Simulation summary

compound & symmetry & case & method & remark & result \\
\hline
amorphous In-Ga-Zn-O (In:Ga:Zn = 2:3:1) & - & Ga atom (bonded to 4 O; 2.40 Å from the defect) at an O vacancy (charge +2; the missing O was bonded to 1 In and 2 Ga; nearest metals Ga at 2.3 Å, Ga at 2.4 Å, In at 2.6 Å, Zn at 2.8 Å and Ga at 3.1 Å) & LAK on r2SCAN geometries & such values missed their lab check; a learned potential made the glass; includes a lasting rearrangement of the glass & quadrupole coupling C_Q of ⁷¹Ga 16.9 MHz \\
amorphous oxide of In and Ga in the atomic ratio 1:2 & - & O atom (bonded to 1 In and 2 Ga at 1.85 to 2.10 Å) (the higher in coupling of 2 such), pristine, quenched model 8 & LAK on r2SCAN geometries & such values missed their lab check; a learned potential made the glass & quadrupole coupling C_Q of ¹⁷O 4.77 MHz \\
vapor-phase conversion of RuCl2(CO)2 into RuH(OH)Cl2(CO)2 via H2O oxidative addition & - & - & transition-state theory with Eckart tunneling on CCSD(T)//ωB97X-D3(BJ) & the same calculation in ωB97M-V missed its lab check on rates; may be far slower at low pressure; the pair may be trapped as a complex; its basis overbinds saddles with such heavy atoms, so the barrier is probably too low & log10 of the rate constant in cm³ molecule⁻¹ s⁻¹ (100 °C, high-pressure limit) -29.8; log10 of the rate constant in cm³ molecule⁻¹ s⁻¹ (200 °C, high-pressure limit) -26.3; log10 of the rate constant in cm³ molecule⁻¹ s⁻¹ (300 °C, high-pressure limit) -24.0; log10 of the rate constant in cm³ molecule⁻¹ s⁻¹ (400 °C, high-pressure limit) -22.4 \\
monoclinic hafnium oxide & - & nitrogen-tin pair ($\mathrm{N_{O}}$–$\mathrm{Sn_{Hf}}$), lowest formation energy configuration for each q & hybrid DFT (HSE06) & the supercell may bias an open shell's anisotropy; not checked against measurements & change in formation energy at a hydrostatic volume change of -1.5% (charge +2, Fermi level at the valence band top) 47 meV; change in formation energy at a hydrostatic volume change of +1.5% (charge +2, Fermi level at the valence band top) -67 meV; change in formation energy at -2% biaxial strain in the (001) plane (charge +2, Fermi level at the valence band top) -91 meV; change in formation energy at +2% biaxial strain in the (001) plane (charge +2, Fermi level at the valence band top) -62 meV; change in formation energy at -1% strain under uniaxial stress along [100] (charge +2, Fermi level at the valence band top) -27 meV; change in formation energy at +1% strain under uniaxial stress along [100] (charge +2, Fermi level at the valence band top) 23 meV \\
amorphous oxide of Ga and Zn in the atomic ratio 2:1 & - & Ga atom (bonded to 4 O; 3.72 Å from the defect) at interstitial H (charge +1; as a hydroxyl; nearest metals Ga at 2.4 Å, Zn at 2.5 Å, Zn at 2.6 Å, Ga at 2.7 Å and Ga at 3.0 Å) & DFT (r2SCAN) & not checked against measurements; a learned potential made the glass; includes a lasting rearrangement of the glass; without the cell's charged background, about 0.2 eV higher per unit of positive charge; with the core hole its sign may differ & initial-state Ga 1s binding-energy shift (relative to its element's mean in the defect-free film) -0.20 eV; initial-state Ga 1s binding-energy shift (relative to the same atom without the defect) -0.09 eV \\
4H-silicon carbide & - & technetium incorporated on the silicon sublattice ($\mathrm{Tc_{Si}}$), 4H polytype, -1 charge state, Si site with 4 C neighbors at 1.89–1.90 Å & DFT (r2SCAN) & such values missed their lab check; the frozen core may make Si's shifts 10 to 20% too large & initial-state Si 2p binding-energy shift from the perfect crystal (mean over 11 atoms 3.1 Å from the defect's centre) -0.49 eV \\
otherwise bare GaP(110) surface & - & reaction H* + H* → H2(g) (recombinative desorption) at two bonded surface atoms (Ga-H and P-H), 1.25 nm² surface cell & r2SCAN+rVV10 & - & change in the cell's outward dipole (at the transition state, from the surface before the step) -0.05 e Å; change in the cell's outward dipole (after the step, with any gaseous product gone, from the surface before the step) -0.06 e Å \\
zirconium silicate & I4$_{1}$/amd, No. 141 & nitrogen-nitrogen pair ($\mathrm{N_{O}}$–$\mathrm{N_{O}}$), charge -1, spin 1/2, about C1 symmetry, nucleus: Si with 3 O at 1.62 to 1.63 Å and 1 N at 1.71 Å, 1.71 Å from the atom with the most spin & PBEsol on HSE06 geometries & this charge is never the stable one & net spin on the atom (in its Voronoi cell) 0.013 electrons \\
HfSiO4 & I41/amd & Al on Si's site next to Y on Hf's site, charge -1, spin 1/2, about Cs symmetry, nucleus: Y with 8 O at 2.17 to 2.40 Å, part of the defect, 2.28 Å from the atom with the most spin & r2SCAN on HSE06 geometries & - & net spin on the atom (in its Voronoi cell) -0.005 electrons \\
the aqueous cleavage of the Si-N bond of Si(OH)3-NHSiH3 (a cluster model of silicon nitride) by acid hydrolysis with H3O⁺ & - & 2 further explicit waters, etchant at 1 mol/L, associative path & LC-ωPBE-D3(BJ)/SMD//B3LYP-D4 & this method missed its lab check & Gibbs energy of the reactant complex relative to the separated reactants (25 °C) 15.7 kJ/mol; Gibbs energy of the first transition state relative to the separated reactants (Si-O forms, 25 °C) 28.3 kJ/mol; Gibbs energy of the intermediate relative to the separated reactants (adduct, 25 °C) 6.7 kJ/mol; Gibbs energy of the second transition state relative to the separated reactants (Si-N breaks and H transfer, 25 °C) 38.0 kJ/mol; Gibbs energy of the product complex relative to the separated reactants (25 °C) -40.5 kJ/mol \\
the reaction MoBr4* → MoBr3* + Br* on Si-terminated Mo3Si(110) precovered with 7.4 CH3 per nm² & - & 1.35 nm² cell & RPBE//rev-vdW-DF2 & the layer has a lower arrangement that the search missed; the barrier may be far too high, as the top wasn't joined to the reactant; no saddle, as the path falls straight to the products; the reactant is unbound in this method, so this means little & energy of the proposed path's top above the adsorbed reactant 3.30 eV \\
aqueous-phase Si–N bond cleavage of Si(OSiH$_{3}$)(NH$_{2}$)$_{2}$–NHSiH$_{3}$ (silicon oxynitride cluster) by HF alongside H$_{3}$PO$_{4}$ & - & 3 more waters included explicitly, 1 mol dm⁻³ etchant with its components already associated, proceeds associatively & ωB97M-V/C-PCM//B3LYP-D4 & this method missed its lab check; the change with temperature is unreliable; probably overstates the barrier, as another protonated group would leave first; another of the molecules may react from a side branch more easily; ωB97M-V's Si-N barriers are far below those from measured etch rates & log10 of the Eyring rate per bond in s⁻¹ (80 °C, 1 mol/L of preassociated etchant) 0.9; log10 of the Eyring rate per bond in s⁻¹ (160 °C, 1 mol/L of preassociated etchant) 3.3 \\